Calculated properties

wurtzite cadmium selenide (P6₃mc) / AM05 / bulk modulus 49 GPa [observed: bulk modulus = 53.2 GPa (ultrasonics)]